Computed values

According to rev-vdW-DF2, the conversion of adsorbed Rh(CH$_{2}$CHCHCH$_{2}$) and adsorbed oxygen into adsorbed Rh(CH$_{2}$CHCHCH) and adsorbed OH on Rh(111) (remark: this method missed its lab check) has an E$_{TS}$ − E$_{IS}$, with the reactants adsorbed separately as the initial state of 1.49 eV.

At the B3LYP-D4/C-PCM level, the third transition state in the aqueous cleavage of the Si-N bond of Si(NH2)3-N(CH3)SiH3 (a cluster model of SiCN) by water (3 further explicit waters, in pure water, associative path; at this point: H transfer) shows a Si–N_LG distance (LG: leaving group) of 1.930 Å and an absolute value of the imaginary frequency of 1011 cm-1.

According to r²SCAN+rVV10, the reaction Si-F + HCl → Si-Cl + HF of one molecule with one Si-F bond in fluorosilicate glass (SiOF) with 7% F (modelled as Si36F8O68) (at one 1.58 Å bond picked as typical, with the attacked Si bonded to F at 1.58, O at 1.60, O at 1.60 and O at 1.63 Å, and the leaving F to 1 Si) (remark: the glass is a bond-switching model) has a zero-point energy correction to the pre-reaction complex energy (relative to the free gas and the empty glass) of 0.05 eV, a transition-state ΔZPE with respect to the free molecule and the bare glass of 0.00 eV and a ZPE of products minus ZPE of reactants (free gas and empty glass as reactants, by-product removed to the gas phase) of 0.04 eV.

According to rev-vdW-DF2, Ti(N(CH$_{3}$)$_{2}$)* on N/Ti-terminated TiN(100) (remark: this method missed its lab check) has a formation energy relative to Ti(s), CH$_{4}$(g), NH$_{3}$(g) and H$_{2}$(g) of 2.20 eV.

At the r²SCAN on r²SCAN+rVV10 geometries level, a C atom (bonded to 3 H and Si; one of 3 alike) of intact adsorbed SiHMe3 on clean NiSi(010) (Pnma setting, b the shortest axis) (coverage = 0.89/nm2) (remark: the thin slab distorts; the surface is metastable, as it has a lower form) shows a ground-state Bader charge of C of -0.71 e and a full span of initial-state C 1s XPS shifts within the set of like atoms (highest − lowest) of 0.07 eV.

According to RPBE//r²SCAN+rVV10, the reaction As4(g) → As4* (adsorption of a growth species) on (2 × 2) reconstruction of H-covered GaP(001) (one H on each dimer, 1.18 nm² cell) (remark: not checked against measurements) has an adsorption energy (negative if bound) of 0.30 eV.

At the r²SCAN level, a Ga atom (bonded to 5 O; 3.90 Å from the defect) at an O vacancy holding one H (charge +1; as H on metal; the missing O was bonded to 1 In, 1 Ga and 2 Zn; nearest metals In at 1.9 Å, Zn at 2.0 Å, Zn at 2.1 Å, Ga at 2.2 Å and Ga at 3.6 Å) in amorphous In-Ga-Zn oxide (In:Ga:Zn = 2:1:1) (remark: such values missed their lab check; a learned potential made the glass) shows a nuclear quadrupole coupling constant C_Q of ⁷¹Ga of 16.0 MHz and a η (EFG) of 0.67.

According to rev-vdW-DF2, the CH$_{3}$CHCH$_{2}$ adsorbate on the Co/Si-terminated CoSi$_{2}$(110) facet has a shortest interfacial C–Si bond, adsorbate C to surface Si of 1.92 Å, a length of the longest C-H bond within the adsorbed species of 1.11 Å and a r(C–C) within the adsorbate of 1.53 Å.

According to r²SCAN, an O vacancy holding one H (charge +1) in a-InGaZnO$_{4}$ (low density, 5.53 g/cc) (remark: not checked against measurements; a learned potential made the glass; without the cell's charged background, about 0.2 eV higher per unit of positive charge; with the core hole its sign may differ; some sites aren't minima in HSE06; some sites include a lasting rearrangement of the glass) has a defect-induced change in the average initial-state 1s binding energy of the same oxygen atoms within 4 Å of the defect (mean across 24 sites) of 0.10 eV, a defect-induced change in the average initial-state 1s binding energy of the same oxygen atoms within 4 Å of the defect (minimum across 24 sites) of -0.17 eV and an initial-state O 1s binding energy shift (averaged over O atoms within 4 Å of the defect, relative to the same atoms in the defect-free structure, maximum of 24 sites) of 0.27 eV.

According to B2GP-PLYP-D3(BJ)//ωB97X-D3(BJ), IrBr⁻ formation by electron attachment to gas-phase IrOBr with loss of a neutral oxygen atom (remark: not checked against measurements; a ground state's spin is unsure) has a thermochemical threshold at 0 K of 3.54 eV.

At the HSE06 on r²SCAN geometries level, an O atom (neighbours Zn at 2.07 Å (which has 5 O), In at 2.10 Å (4 O), In at 2.21 Å (5 O), In at 2.22 Å (5 O); 3.75 Å from the defect) at interstitial H (charge -1; as H on metal; nearest metals In at 1.9 Å, In at 1.9 Å, Zn at 2.8 Å, Zn at 2.9 Å and In at 3.1 Å) in amorphous InZnO_x (In/Zn = 5/1) (remark: such values missed their lab check; a learned potential made the glass; usually not the lowest form at this charge; includes a lasting rearrangement of the glass) shows a ¹⁷O QCC (C_Q) of 2.11 MHz and a η (EFG) of 0.22.

According to r²SCAN+rVV10//rev-vdW-DF2, the reaction SiCl4* → SiCl3* + Cl* on Si-terminated tetragonal MoSi2(112) (remark: not checked against measurements) has a ΔE of reaction with adsorbates at infinite separation of -1.54 eV.

At the scalar-relativistic r²SCAN level, an isolated N⁰–Cs⁰ atom pair (lowest-energy spin-unrestricted solution found) shows a twice the total spin projection (2S_z) at 0.5 Å of 0.00, a twice the total spin projection (2S_z) at 0.7 Å of 0.00, a twice the total spin projection (2S_z) at 0.8 Å of 0.00, a twice the total spin projection (2S_z) at 0.9 Å of 0.00, a twice the total spin projection (2S_z) at 1 Å of 0.00 and a twice the total spin projection (2S_z) at 1.1 Å of 0.00.

According to HSE, Zr on Cd's site in wurtzite CdSe (space group P63mc) (remark: spin-orbit coupling matters here, and is left out; less sure for a partly filled d or f shell) has a trap level E$_{t}$ − E$_{v}$ (2+/+) of 1.45 eV and a trap depth E$_{c}$ − E$_{t}$ (2+/+) of 0.13 eV.

According to r²SCAN-D4//ωB97X-D3(BJ), the gas-phase reaction e + CF$_{3}$CH$_{2}$I → CF$_{3}$CHI + H⁺ + 2e (parent molecule: 1,1,1-trifluoro-2-iodoethane) has a thermochemical threshold at 0 K of 17.62 eV.

At the r²SCAN+rVV10 level, 1T-HfS$_{2}$ monolayer, free-standing, with one top-side S point vacancy and one Cr atom (at the saddle point for penetration through the sheet) (remark: the spin state depends on the k-mesh) shows a Hirshfeld magnetic moment of Cr of 4.24 μB and a M$_{tot}$ of 6 μB.

According to r²SCAN on HSE06 geometries, the point defect $\mathrm{C_{O}}$ in ferroelectric orthorhombic hafnium oxide (charge +1, spin 1/2, on the O site with 4 Hf at a mean 2.18 Å, about C1 symmetry, nucleus: O with 3 Hf at 2.04 to 2.22 Å, 2.56 Å from the atom with the most spin) (remark: the electron may be partly the host's own) has a ¹⁷O quadrupole coupling constant of 1.78 MHz and a ∫(ρ↑ − ρ↓) dV over the atom's Voronoi cell of 0.044 electrons.

According to DD-r²SCAN, interstitial H in hexagonal La2O3 (space group P-3m1) (net spin 1 μB at charge 0 and 0 μB at charge -1, in a metastable form at charge 0) (remark: one charge is never the lowest (negative U); the host also self-traps holes; such values missed their lab check) has a spectral width of the emission at T = 0 K (h⁺ capture, initial q = -1) of 0.48 eV.

At the PBEsol on r²SCAN geometries level, an extra Co atom in borosilicate glass with four B to 15 Si (Fermi level at mid-gap) (remark: not checked against measurements; the glass is a bond-switching model) shows a stable charge state q of 1 e.

At the ωB97M-V//ωB97X-D3(BJ) level, gaseous WO2(OMe)2 (name: dimethoxodioxotungsten) shows an O 2p character of the orbital vacated on vertical ionization of 98 % and a root-mean-square radius of the orbital emptied on vertical ionisation of 1.6 Å.

At the GGA-PBEsol level, Cl atom adsorption on the (0001) surface of Ru (ruthenium) (space group No. 194) (close-packed type A step with a fourfold microfacet, unreconstructed (01$\bar{1}$9) vicinal slab, step types alternating between A and B, terraces of mean width 10.5 Å, 8.1 Å of step length per Cl atom, step-bound Cl in the fcc position forming bonds to Ru atoms, 1 in the step edge and 2 in the terrace) (remark: not checked against measurements; on a coarse k-mesh; may be a saddle) shows a relative energy (lowest-energy step site set to zero) of 0.28 eV.

At the r²SCAN level, diffusion of the Si vacancy along the coincidence interface of tetragonal WSi2(110) with Si-terminated 3C-SiC(111) (matched at 4:9 surface cells, rotated by 0.2°, SiC strained by -1.7% and -2.5%) (remark: this method missed its lab check; an idealized interface) shows an energy change on moving the defect from bulk WSi$_{2}$ to the boundary (negative if energetically favourable) of -0.40 eV.

At the r²SCAN level, the $\mathrm{C_{S}}$–$\mathrm{C_{S}}$ center in 2H-molybdenum disulfide (space group No. 194) (2H polytype, at the measured lattice, charge -2, atom: C with 1 C at 1.66 Å and 3 Mo at 2.03 Å, part of the defect) shows a ground-state Bader charge of C of -0.83 e.

At the DD-r²SCAN level, the point defect $\mathrm{Te_{O}}$ in β-gallium oxide (space group No. 12) (O sublattice position coordinated by 3 Ga atoms, mean separation 1.91 Å, total spin magnetization 1 μB (charge state +1), 0 μB (charge state 0)) (remark: one charge is never the lowest (negative U); the host also self-traps holes; from an extrapolated curve; such barriers missed their lab check, and real ones can be far lower) shows a classical h⁺ capture barrier (CCD curve crossing, q$_{initial}$ = 0) of 1.00 eV.

According to RPBE on r²SCAN geometries, dissolved Ag in TaSi2 (space group P6222) (rich limits set by the pure elements or spontaneous vacancies, ignoring other compounds) (remark: not checked against measurements) has an equilibrium activation energy for diffusion by the interstitial mechanism, relative to its most stable site (Ta-rich limit) of 4.93 eV and an equilibrium activation energy for diffusion by the interstitial mechanism, relative to its most stable site (Si-rich limit) of 4.26 eV.

At the r²SCAN+rVV10 level, a top Zr atom (originally bonded to 6 F) carrying 3 OiPr (the surface has 3 F fewer) on β-ZrF$_{4}$(100) surface (1.54 nm^2 surface supercell) (remark: a state may be metastable) shows an atomic charge of Zr from Bader analysis of 2.72 e, a total Bader charge of the ligands of -1.67 e, an outward atomic displacement of Zr of 0.19 Å, a shortest bond length between the Zr atom and the surface of 2.21 Å and a number of bonds still linking the Zr atom to the surface of 4.

At the ωB97X-D3(BJ) level, gaseous CrO2Cl⁺ (singlet, cation of: chlorodioxochromium) shows a center–ligand internuclear distance R(Cr–O) of 1.513 Å, a Cr–Cl distance of 2.041 Å, a ∠Cl–Cr–O of 112 ° and an angle between two Cr–O bonds of 108 °.

According to HSE06 on r²SCAN+rVV10 geometries, N-doped Pca2₁ Hf$_{0.5}$Zr$_{0.5}$O$_{2}$ with N substituting on 3.12% of the anion sublattice and compensating O vacancies on 1.56% of O sites (σ = 0, Hf$_{16}$Zr$_{16}$O$_{61}$N$_{2}$ SQS (one configuration), lowest path found for P reversal of 32 f.u., no constraint on the path) (remark: not checked against measurements) has a polarization reversal barrier of 44.2 meV per formula unit.

According to scalar-relativistic LDA, an isolated P⁰–Os⁰ atom pair (lowest-energy state found, with respect to the isolated atoms) (remark: not checked against measurements) has an energy relative to the separated atoms at R = 0.6 Å of 871.9 eV, an energy relative to the separated atoms at R = 0.7 Å of 512.9 eV and an energy relative to the separated atoms at R = 0.8 Å of 312.2 eV.

At the r²SCAN-D4//ωB97X-D3(BJ) level, the gas-phase dissociative electron attachment e⁻ + TiF4(C2H4) → TiF3(C2H4) + F⁻ (remark: not checked against measurements) shows a thermochemical threshold at 0 K of 2.06 eV.

At the LC-ωPBE-D3(BJ)/SMD//B3LYP-D4 level, the aqueous cleavage of the Si-N bond of SiF3-NHSiH3 (a cluster model of silicon nitride) by HF2⁻ (3 further explicit waters, etchant at 1 mol/L, associative path) (remark: this method missed its lab check; the vibrations don't confirm a saddle) shows a free energy of the Si–F bond-forming transition state TS1 relative to the isolated reactants at 25 °C of 27.5 kJ mol⁻¹.

According to a mean-field microkinetic model on rev-vdW-DF2 (worse than guessing on published processes), thermal atomic layer deposition of Ir on Ir(111) from Ir(acac)(CO)$_{2}$ and HCHO, with the metal precursor dosed first (doses: 10 Pa for 2 s then 100 Pa for 10 s, with 5 s purges, acac: acetylacetonate) (remark: this model missed its lab check; the model has no sink for the precursor's carbon, so any that stays limits growth; unlimited, CVD-like growth from an endless supply of gas, with solid C favoured) has a net per-cycle Ir growth at 400 °C of 12 atoms/nm².